DFT results

At the r2SCAN+SOC level, a Pt-on-Pd substitution (site 3 of 4) in Bi1 O4 Pd2 (P-1, No. 2) (1 in 8) (remark: doubtful: it includes the strain energy of another functional's geometry) shows a substitutional energy of 0.16 eV.
At the PET-OMat-S (machine-learned potential) level, Sn substituting for Si in Ag2SiS3 (Cmc21) (1 in 6) shows a substitutional energy of 0.84 eV.
According to r2SCAN+rVV10, V substituting for Co in B2 CoAl (Pm-3m) (1 in 16) (remark: doubtful: the cells may be in different spin or electronic states, so their differences needn't come from the stated change) has a substitutional energy of 1.03 eV.
At the hybrid DFT (HSE06) level, Cr substituting for Si in Mg2SiO4 (P-3m1) (1 in 6) (remark: doubtful: it includes the strain energy of another functional's geometry) shows a substitutional energy of 3.60 eV.